Calculated properties

* NiCr3(SO4)6 [R3]: r²SCAN+U nearest neighbours (S–O) 1.45 Å, nearest neighbours (Cr–O) 1.93 Å, nearest neighbours (Ni–O) 2.03 Å
* UNiP2 [I4/mmm]: DFT-r2SCAN net magnetic moment 0.38 μB/atom
* Tl5CmS4 [C2/m]: r²SCAN+rVV10 formation energy -0.88 eV/atom
* SrIrCl6 [C2/m]: DFT-HSE06 calculated least direct gap 1.15 eV
* BiHfTaO6 [P-31c]: DFT-HSE06 calculated band gap 3.55 eV
* MgPd2Al5 [Immm]: DFT-r2SCAN permittivity at 633 nm (ε1) -7.0, permittivity at 633 nm (ε2) 19
* NbAgZn2 [P4/mmm]: DFT-r2SCAN (remark: metallic, and in good metals electrons carry most of the heat) electronic thermal conductivity by Wiedemann Franz at 300 K 57 W/(m K), bulk over shear modulus 2.44, longitudinal sound speed 4.79 km/s, transverse sound speed 2.47 km/s, mean sound speed 2.76 km/s, Debye temperature 329 K, minimum lattice thermal conductivity 0.86 W/(m K)
* Ag5Se2F2 [C2/m]: DFT-r2SCAN permittivity at 633 nm (ε1) 5.5, permittivity at 633 nm (ε2) 1.2
* C16H15N3 [P-1]: r²SCAN+rVV10 formation energy -0.02 eV/atom
* Ca3Ag2AuIn3 [P-62m]: DFT-r2SCAN electrons per atom (filled shells, In 5p) 2.7, band centre from the Fermi level (filled shells, In 5p) -2.30 eV
* MgPt3 [Cmmm]: DFT-r2SCAN electrons per atom (filled shells, Pt 5d) 9.1, band centre from the Fermi level (filled shells, Pt 5d) -3.40 eV
* Na2ZnGeO4 [Pc]: DFT-r2SCAN electron mass (along b) 0.37 m_e, electron mass (along a) 0.39 m_e, electron mass (normal to the ab plane) 0.40 m_e
* BaCaAu2In [I-4m2]: DFT-r2SCAN volume 28.1 Å³/atom
* NiRh2Ga3 [P4/mmm]: DFT-r2SCAN nearest neighbours (Ni–Ga) 2.51 Å, nearest neighbours (Rh–Ga) 2.60 Å
* Y6CoRh5 [Cmmm]: DFT-r2SCAN electrons per atom (filled shells, Y 4d) 2.0, band centre from the Fermi level (filled shells, Y 4d) -2.35 eV, electrons per atom (filled shells, Co 3d) 7.8, band centre from the Fermi level (filled shells, Co 3d) -1.80 eV, electrons per atom (filled shells, Rh 4d) 8.4, band centre from the Fermi level (filled shells, Rh 4d) -2.44 eV
* RbNa2MnBr6 [P1]: r²SCAN+U+rVV10 field gradient Vzz (Rb) -1.79 ×10²¹ V/m², field gradient's asymmetry (Rb) 0.55, quadrupole coupling size (Rb) 5.77 MHz, highest NQR line (Rb) 3.03 MHz, field gradient Vzz (Mn) -1.98 ×10²¹ V/m², field gradient's asymmetry (Mn) 0.95